DFT results

transition-state theory on HSE06-D3(BJ)//r2SCAN+rVV10 predicts that the reaction PH3 → PH2* + H* (with the H going to the surface's O, opening one of the surface's Si-O bonds) on methylated amorphous SiO2 (a model of SiOCH), with 2.8 Si-CH3 and 1.4 OH per nm² (1.45 nm² cell, gas at 10 Pa) (remark: r2SCAN+rVV10 missed its lab check on sticking probabilities; a lower path may exist; one patch of a glass that a learned potential made; the product can fall back, so it assumes a further step that takes 1 s; the slab may have a lower form; with estimated vibrations) has a base-10 logarithm of the per-site net rate in s⁻¹ at 150 °C, assuming no competing reactions of -28.1, a base-10 logarithm of the per-site net rate in s⁻¹ at 250 °C, assuming no competing reactions of -25.2, a base-10 logarithm of the per-site net rate in s⁻¹ at 350 °C, assuming no competing reactions of -23.2 and a base-10 logarithm of the per-site net rate in s⁻¹ at 450 °C, assuming no competing reactions of -21.8.